Computed values

formula, space group, theory, remark, formation enthalpy [eV atom⁻¹], lab value
trigonal HfTa2CN2, P3m1, PBE, -, -1.03, -
tetragonal ZrPt2Si2, I4/mmm, LDA, -, -0.87, -
full-Heusler LiIrGa2, -, BLYP, -, -0.45, -
trigonal Ru2RhNi, P3m1, LDA, -, 0.05, -
cubic Ag3VSe4, I-43m, r²SCAN, -, -0.25, -
trigonal Pt2Cu3, P-3m1, PET-OMAD-S (machine-learned potential), -, 0.16, -
hexagonal TiWRuC, P-6m2, PET-OMAD-S (machine-learned potential), -, -0.38, -
monoclinic ordered CdTe0.25Se0.75, Cm, PBEsol, -, -0.50, -
tetragonal Ru3Ag, P4/mmm, PET-OMAD-S (machine-learned potential), -, 0.37, -
tetragonal HfZr2C3, I4/mmm, PET-OMAD-S (machine-learned potential), -, -0.96, -
tetragonal MgZn2O3, I4/mmm, PBEsol, -, -1.84, -
trigonal TiAgIn2, P3m1, TPSS, doubtful: it includes the strain energy of another functional's geometry, 0.10, -
RhPtCu2, P4/mmm, PBE, doubtful: it includes the strain energy of another functional's geometry, 0.06, -
trigonal CaAl2Si2, P-3m1, AM05, -, -0.29, -
hexagonal IrCu, P-6m2, PBEsol+SOC, -, 0.12, -
thallium indium disulfide-III, P63/mmc, r²SCAN, doubtful: it includes the strain energy of another functional's geometry, -0.71, -
HfTa3C4, P4/mmm, PBEsol, -, -0.77, -
CaZn3O4, P-43m, PBEsol, -, -1.79, -
hexagonal TaNb2N3, P-6m2, PBE, doubtful: it includes the strain energy of another functional's geometry, -1.15, -
tetragonal LuVS4, I41/amd, PBEsol, -, -1.17, -
MoTaC2, P-3m1, PW91, doubtful: it includes the strain energy of another functional's geometry, -0.12, -
Co2P, Fm-3m, PBE, -, -0.52, "Co2P (Pnma): formation enthalpy = -45 kcal/mol, or -0.65 eV/atom (298 K)"
cubic Sr3La, Pm-3m, PET-OMAD-S (machine-learned potential), -, 0.22, -
tetragonal VZrCSi, P4/mmm, r²SCAN, -, -0.21, -
orthorhombic Sr2PdSe3, Immm, LDA, doubtful: it includes the strain energy of another functional's geometry, -1.37, -
rhombohedral BeZnSeTe, R3m, PET-OMAD-S (machine-learned potential), -, -0.53, -
tetragonal Hf2TaNbC4, P4/mmm, PBEsol, -, -0.84, -
hexagonal InCu2Sb, P-6m2, PBE, -, -0.02, -
cubic Ca4S3O, Pm-3m, r²SCAN, doubtful: it includes the strain energy of another functional's geometry, -2.46, -
TaNb2CN2, P3m1, r²SCAN, -, -1.01, -
ScInAlN3, P3m1, r2SCAN+rVV10, -, -1.18, -
tetragonal SrSnP, P4/nmm, PBEsol, -, -0.78, -